Simulation summary

- a Si dangling bond (backed by two N and one O) with added Cl near the interface of SiO2 on Si3N4, 0.7 Å into the amorphous Si3N4 from interface 2: HISS (remark: one site in one model; shallow levels aren't counted; a lower structure may be missing) stable charge across the gap of amorphous Si3N4 0.00 e